Simulation summary

Calculations on cubic Ti2Rh6B (Fm-3m) with r2SCAN yield a phonon-limited resistivity at 300 K along the best direction in r2SCAN, with any correction for spin-orbit coupling of 17.63 μΩ cm.

With r2SCAN, we obtain for hexagonal Y2CSe (P63/mmc) (temperature: 300) a lattice thermal conductivity along c at 300 K by the Boltzmann equation in r2SCAN of 7.99 W/(m K).